Calculated properties

hybrid DFT (HSE06) gives an O atom (bonded to 2 Si at 1.65 to 1.66 Å with an angle of 141°; 2.1 Å from the defect's centre; 0.1 Å into the Si from the Si/SiO2 interface at the channel's upper face) at a Si dangling bond (backed by two Si and one O) with added F (charge 0; 0.2 Å into the Si from the Si/SiO2 interface at the channel's upper face) in a stack of HfO2-on-SiO2 dielectric stack on the (001) surface of silicon (remark: one small model of the interface) a ground-state intrinsic atomic orbital (IAO) charge on the oxygen atom of -0.89 e.
DFT (r2SCAN) gives a Zn atom (bonded to 3 O and 1 H; to 4 O without the defect; 1.67 Å from the defect) at an O vacancy holding one H (charge -1; as H on metal; the missing O was bonded to 1 Ga and 2 Zn; nearest metals Zn at 1.6 Å, Zn at 1.7 Å, Zn at 2.1 Å, Zn at 2.2 Å and Zn at 3.3 Å) in amorphous In-Ga-Zn oxide (In:Ga:Zn = 1:1:4) (remark: not checked against measurements; a learned potential made the glass; it may ionize in a larger cell; metals trap two of the electrons, and in HSE06 such forms are almost never as stable as charge +1; includes a lasting rearrangement of the glass; without the cell's charged background, about 0.2 eV higher per unit of positive charge; with the core hole its sign may differ) a Zn 1s binding energy shift without final-state effects, relative to the Zn average in the defect-free film of 0.97 eV and an initial-state Zn 1s core-level shift (CLS) from the same atom's binding energy in the pristine structure of 1.15 eV.
r2SCAN-D4//PBE0-D3(BJ) predicts that the gas-phase reaction Zr(OMe)4 → ZrH(OMe)3 + HCHO (remark: not checked against measurements; the saddle lies below the separated products) has a ΔH‡ (298 K), one step of 232.8 kJ/mol.
ωB97M-V//r2SCAN+rVV10 gives the reaction N-HfCl3* + N2H4 → N-HfCl2(NHNH2)* + HCl (co-reactant's ligand exchange; following N-H* + HfCl4 → N-HfCl3* + HCl; the grafted Hf is bonded to one N and three NH2 of the surface) on β-Si3N4(0001) with 6.0 surface NH2 and 6.0 surface NH species per square nanometre (1.50 nm² surface cell) (remark: r2SCAN+rVV10 missed its lab check on barriers; a higher saddle may lie on the way) an activation barrier from an intermediate of 1.43 eV, a TS energy vs. separated reactants of 0.80 eV, an Ea,rev (from an intermediate) of 1.17 eV and an overall energy barrier including desorption (largest rise from any state to a later one) of 1.69 eV.
optB88-vdW//rev-vdW-DF2 predicts that SiCl2CH3* on Ni(111) (remark: the same calculation in rev-vdW-DF2 missed its lab check) has an E_form using CH4, SiH4, HCl and H2 gases as references of -2.93 eV.
DFT (PBEsol) predicts that the exchange of a solute Sb atom with a neighboring Cu vacancy in copper (Fm-3m) (jump vector (0, 0.5, 0.5) in fractional coordinates, jump length 2.53 Å) (remark: not checked against measurements) has an activation barrier for the jump of 0.47 eV.
DFT (PBEsol) gives the band of the O-H stretch of hydrogen-bonded OH bonded to Si (2 modes per cell) at the reacting site before the step Hf-O-H* + SiCl4 → Hf-O-SiCl3* + HCl (earlier: HfCl4 binds at O-H and loses Cl as HCl, then H2O replaces the grafted group's Cl with OH, releasing HCl (three times)) on (101) surface of α-cristobalite SiO2 with 4.9 Q³ silanols/nm² (cell area 1.6 nm²) (remark: such values missed their lab check in r2SCAN+rVV10) an intensity-weighted mean harmonic frequency of 3069 1/cm.
ωB97M-V//ωB97X-D3(BJ) predicts that the gas-phase O-loss channel [CoO(OH)]⁺ → [Co(OH)]⁺ + O (remark: not checked against measurements; unsure, as CCSD(T) disagrees; a ground state's spin is unsure; spin-contaminated) has a ΔE_diss(0 K) of 1.71 eV.
transition-state theory on ωB97M-V//r2SCAN+rVV10 predicts that the reaction PH3(g) + CH3* → PH2* + CH4(g) (exchange with a surface group; the molecule's H atom bonds to the surface group's C atom, and the rest of the molecule stays on the surface) at a surface Ga atom on otherwise clean (110)-oriented GaAs surface (adjacent As-H group, surface supercell of 1.35 nm²) (remark: not checked against measurements) has a log10 of the number of barrier crossings per second per free site from the gas at 1 Torr, 400 °C of -2.6, a log10 of the number of barrier crossings per second per free site from the gas at 1 Torr, 550 °C of -1.8, a log10 of the number of barrier crossings per second per free site from the gas at 1 Torr, 700 °C of -1.1, a lg(k/s⁻¹), adsorbed state → TS, at 400 °C of 1.7, a lg(k/s⁻¹), adsorbed state → TS, at 550 °C of 3.6 and a lg(k/s⁻¹), adsorbed state → TS, at 700 °C of 4.8.
DFT (r2SCAN) gives SnO2 (P42/mnm) with a substitutional selenium concentration of 1.1×10²¹ cm⁻³ (2.08% of the oxygen positions) (periodic array of neutral dopants, at the undoped r2SCAN lattice, site symmetry m) (remark: not checked against measurements; another form is close in energy, and other methods may prefer it) a ⟨dNN⟩ around Se of 2.408 Å, a minimum nearest-neighbour distance of Se of 2.374 Å, a largest distance from Se to a nearest neighbor of 2.425 Å, a displacement of the Se atom from its ideal lattice site of 0.62 Å, a mean NN distance dNN of the replaced atom (undoped host) of 2.064 Å and a mean stress-free linear lattice strain of 0.646 %.
r2SCAN+rVV10 gives the reaction Zr-O + H2 → Zr-H + H-O of one molecule with one Zr-O bond in vitreous ZrO2 (one site picked for a low TS (d(Zr–O) = 2.07 Å, CN(attacked Zr) = 6 O, CN(leaving O) = 3 Zr, ∠Zr–O–Zr = 126° and 129° to the bond), product) (remark: a learned potential made the glass; other bonds change too; the attacked bond doesn't fully break) a distance between the attacked Zr and the leaving O of 2.20 Å, a Zr···H separation of the attacked centre and the guest molecule's attacking atom of 2.04 Å, a distance between the molecule's attacking and transferred hydrogen atoms of 3.36 Å and an O···H distance (leaving atom to transferred atom) of 0.99 Å.
r2SCAN-D4//ωB97X-D3(BJ) gives the gas-phase dissociative electron attachment e⁻ + LaMe3 → LaMe2 + CH3⁻ (remark: not checked against measurements) an Eth (thermochemical, 0 K) of 2.63 eV.
PBEsol ΔSCF on r2SCAN+rVV10 geometries gives a surface O atom (bonded to H and Ga, and to Hf of the adsorbate; 0.7 Å below the adsorbate-free surface's top heavy atom) beside intact adsorbed HfCp(NMe2)3 on InGaZnO4 (amorphous, 6.9 surface OH per nm²) (0.86 nm⁻² coverage) (remark: its lab check passed, but had no case like this; one small patch, and a learned potential made the glass; the surface is metastable, as it has a lower form) an EB(O 1s) (adsorbate-free surface E_vac = 0, calibrated to one experimental line) of 536.48 eV and a binding energy offset of the oxygen 1s photoemission peak from the substrate's own peak of 1.83 eV.
PBEsol ΔSCF on r2SCAN+rVV10 geometries predicts that a Si atom (in Cl3Si; bonded to 3 Cl, and to Rh of the surface) of reacted SiCl4 (split into Cl3Si (on Rh) and Cl (on Rh)) on Rh(111) (clean surface) (1.01 nm⁻² coverage) (remark: not checked against measurements; other products may be lower) has a work-function-corrected Si 2p3/2 binding energy shift vs. Si with 4 bonded Cl neighbours in SiCl4 vapour (Φ of the adsorbate-free surface added) of -3.32 eV.
LAK + Boltzmann transport with a constant mean free path predicts that Ba1 Ge3 (P63/mmc) (crystal structure from r2SCAN) (remark: not checked against measurements) has a three-axis average of the transverse orbital MR at a field-mean free path product of 100 T nm of 1.2 %, a three-axis average of the transverse orbital MR at a field-mean free path product of 1000 T nm of 27 %, a longitudinal orbital magnetoresistance Δρ/ρ at Bℓ = 100 T nm, averaged over three axes of 0.59 % and a longitudinal orbital magnetoresistance Δρ/ρ at Bℓ = 1000 T nm, averaged over three axes of 12 %.
DFT (LDA) gives a 5-layer stack of WSe2 in AbA BcB CaC AcA CbC stacking (registry given bottom first, anions in caps) (remark: not checked against measurements) a change in average atomic-site electrostatic potential from layer 1 to layer 2 (numbered from the bottom up) of -52.2 mV, a change in average atomic-site electrostatic potential from layer 2 to layer 3 (numbered from the bottom up) of -64.4 mV, a change in average atomic-site electrostatic potential from layer 3 to layer 4 (numbered from the bottom up) of -2.2 mV and a change in average atomic-site electrostatic potential from layer 4 to layer 5 (numbered from the bottom up) of -76.9 mV.
transition-state theory on r2SCAN+rVV10 (no better than guessing on published processes) predicts that the initial uptake of bis(ethylcyclopentadienyl)ruthenium after the inhibitor acetylacetone (enol) (100 Pa; a full layer wherever it stays) on Cu2O(100) with 5.6 bridging OH per nm² (a model of copper's native oxide) versus methylated amorphous SiO2 (a model of SiOCH), with 2.8 Si-CH3 and 1.4 OH per nm² (precursor at 10 Pa) (remark: this method missed its lab check on sticking probabilities; first steps on ideal surfaces, not a film's selectivity; one patch of a glass that a learned potential made; the slab may have a lower form; this approach missed its lab check on selectivity; uptake on SiOCH may be too high; uptake on oxidised Cu may be too low) has a base-10 logarithm of the oxidized-Cu-to-SiOCH uptake rate ratio at 250 °C of -12.0 and a base-10 logarithm of the oxidized-Cu-to-SiOCH uptake rate ratio at 350 °C of -10.2.
DFT (r2SCAN) predicts that the bcc Nb(110) / fcc Ir(111) junction (listed from the bottom up, matched at 5:6 surface cells, strained by up to 0.6%, each crystal's close-packed rows turned from the last one's by 19°) (remark: an idealized interface) has a Nb–Ir interlayer distance (Nb below, Ir above) of 2.31 Å and a shortest Nb–Ir distance across the interface between the lower Nb and upper Ir slabs of 2.51 Å.
r2SCAN ΔSCF on r2SCAN+rVV10 geometries predicts that a Co atom (in C10H9Co2O4; bonded to 4 C and Co, and to 2 Al and 2 Ru of the surface) of reacted dicobalt hexacarbonyl tert-butylacetylene (split into C10H9Co2O4 (on Al and Ru), 2 × CO (on Ru) and H (on Ru)) on clean RuAl(110) slab (1.00 nm⁻² coverage) (remark: its lab check passed, but had no case like this; its calibration, in a metal, may not carry over; other products may be lower; less sure for a transition metal in a compound) has a Co 2p3/2 core-electron binding energy (CEBE) from EF on a scale anchored to one measured line of 778.99 eV.
r2SCAN+rVV10 gives benzotriazole adsorbed on fluorinated α-Al2O3(0001), with 15.3 bridging F per nm² (coverage 0.73 per nm², intact) an adsorbate net charge from Bader analysis of 0.04 e and a vacuum level shift upon adsorption of 0.02 eV.
ωB97X-D3(BJ) predicts that gaseous TeCl(NHMe)⁺ (doublet, cation of: chloro(methylamido)tellurium) has a Hirshfeld charge on Te of 0.71 e, a Hirshfeld charge on Cl of 0.05 e, a Hirshfeld charge on the methylamido ligand of 0.24 e, an unpaired spin population on tellurium from Hirshfeld analysis of 0.55, an unpaired spin population on chlorine from Hirshfeld analysis of 0.07 and a Hirshfeld spin population on the methylamido ligand of 0.38.
RPBE on r2SCAN+rVV10 geometries gives K single atom + V_S(top) in free-standing GaS monolayer (remark: the same calculation in r2SCAN+rVV10 missed its lab check; may not be converged) a saddle-point energy for passing through, measured from the free-atom limit of 1.59 eV and a transition-state energy for passing through the sheet, relative to an adatom on the pristine sheet of 2.39 eV.
r2SCAN+rVV10//rev-vdW-DF2 predicts that the reaction H2* → 2 H* on Al/Ni-terminated NiAl(110) precovered with 7.5 Cl per nm² (surface cell area 0.94 nm²) (remark: not checked against measurements) has a ΔE of reaction with adsorbates at infinite separation of -0.49 eV.
PBEsol on HSE06 geometries gives a C–F defect pair (C_O–F_i) in monoclinic hafnium dioxide (charge 0, spin 1/2, on the O site with 3 Hf at a mean 2.08 Å, about C1 symmetry, nucleus: F with 3 Hf at 2.17 to 2.45 Å and 1 O at 2.48 Å, part of the defect, 2.53 Å from the atom with the most spin) (remark: a lower, rearranged state exists; in a test radical the isotropic part was over 25% off the all-electron value) a ¹⁹F isotropic hfc constant of 151 MHz and a ¹⁹F dipolar hyperfine coupling T (A∥ = A_iso + 2T) of 38.0 MHz.